Simulation summary

* Mg$_4$La$_3$Ag$_4$ (Immm): PBEsol lattice constant a 4.417 angstrom, lattice parameter b 8.040 angstrom, lattice constant c 14.96 angstrom, mass density 5.908 g/cm³, mean distance to the closest neighbouring atom 2.915 angstrom, mean interatomic distance between lanthanum and its 13 nearest neighbouring atoms 3.419 angstrom
* MgTaVO6 (Cm): mBEEF (remark: doubtful) hole effective mass m$_h$* harmonically averaged over directions 2.189 m_e
* MAX-phase V$_2$GaC: HSE06 density of electronic states g(E) within roughly 0.4 eV on either side of the Fermi level 0.421 states/eV per atom
* Bi2Sb2S3Te3, sheet: PBEsol+D3(BJ) ionisation energy 5.09 eV
* Rb$_2$AgRhCl$_6$, (10-10) surface slab, ca. 12 Å thick, in the ordered crystal's own setting: HSE06 ionisation energy 5.91 eV
* Mo2SeS3 (Pm): GW (G₀W₀@PBEsol) computed direct gap E$_g$,dir 1.846 eV
* Ag2GeSTe2 (Cmc21), (010) surface, 3.6 Å film: HSE06 conduction band minimum below the vacuum level 3.48 eV
* TiNiSi$_2$, (100) surface slab, film thickness ~11 Å, plane indexed on the ordered lattice, Zr replacing the outermost Ti atoms: r2SCAN vacuum work function 4.20 eV
* Zr$_3$TiMoC$_4$ (Cm): PBEsol density of electronic states g(E) within roughly 0.4 eV on either side of the Fermi level 0.442 states/eV per atom, E$_{mix}$ (ref. Ti$_4$MoC$_4$ and Zr$_4$MoC$_4$, both I4/m) 34.44 meV per atom
* Pb$_3$CdS$_2$Se$_2$(11-20) (R-3m), film 6.2 angstroms in thickness: PBEsol ionisation energy 4.80 eV
* In$_3$SbTe$_6$ (P2$_1$/m), point defect I$_{Te}$ (site 1 of 6), 1 out of 24: r2SCAN+D3(BJ) lattice constant a 12.53 angstrom, lattice parameter b 4.214 angstrom, lattice constant c 13.85 angstrom, doped-site bond distance d$_{avg}$, averaged over the 5 nearest neighbours 3.398 angstrom, lattice volume change on a per-atom basis -0.985 %
* Ba$_3$Au, (11-20) surface slab, ca. 14 Å thick, outermost gold exchanged for silver: r2SCAN vacuum work function 2.43 eV
* TlGeSbBr6 (P312): r2SCAN hole effective mass m$_h$* harmonically averaged over directions 0.555 m_e
* Ru$_3$Ir$_2$ (P-6m2), point defect Au$_{Ir}$ (site 1 of 2), 6.25% Au doping: r2SCAN+D3(BJ)+SOC density of electronic states g(E) within roughly 0.4 eV on either side of the Fermi level 0.875 states/eV per atom
* KTlCl2 (R3m): SevenNet-l3i5 (machine-learned potential) single-crystal elastic constant C44 6.53 GPa, Poisson's ratio (Hill) 0.345, polycrystalline longitudinal sound velocity 2.547 km s⁻¹, polycrystalline transverse sound velocity 1.239 km s⁻¹, Debye temperature from elastic wave velocities 128.3 K
* Sn$_2$Pt$_2$S$_5$Se$_3$ (P3m1), point defect Al$_{Pt}$ (next to 6 S), 1 out of 6: rev-vdW-DF2 substitution energy -1.51 eV
* InAl$_2$BAs$_4$(11-20) (R3m), film 3.9 angstroms in thickness: HSE06 ionisation energy 5.75 eV
* Ca$_2$PtAuN (P4/mmm), neutral point defect Vac$_{N}$, 30-atom cell, chemical potentials of the pure elements: r2SCAN+SOC defect formation energy 1.33 eV
* Ag$_2$HgSnS$_2$Se$_2$ (C2), point defect Te$_{Se}$, 1 out of 8: r2SCAN substitution energy 0.31 eV
* CuFe$_4$NiO$_8$ (C2/m), point defect Mn$_{Fe}$ (4-fold site), 12.5% Mn doping: PBEsol+DMFT largest screened d-shell local moment in the paramagnetic phase 4.690 μB, largest instantaneous d-shell magnetic moment 4.721 μB
* InMnF$_3$ (P-1): HISS (remark: not the ground state) computed maximum gap around the Fermi energy 3.142 eV, computed energy gap between occupied and unoccupied states 3.142 eV, largest local magnetic moment (spin contribution) 4.401 μB
* Ca$_2$Rh$_6$B (Fm-3m): PBEsol+DMFT largest screened d-shell local moment in the paramagnetic phase 0.096 μB, largest instantaneous d-shell magnetic moment 1.183 μB, quasi-particle mass in units of the bare band mass 1.201
* NiCuIn$_4$(101) (P4/mmm), film 7.1 angstroms in thickness: LDA computed band gap 0.00 eV
* Ba$_2$ZnO$_3$ (C2/c), point defect Ru$_{Zn}$, 1 out of 4: r2SCAN+rVV10 (remark: doubtful: a missing or small moment may come from starting with too little spin, or none) net spin magnetization integrated over the cell 2 μB, largest local magnetic moment (spin contribution) 1.214 μB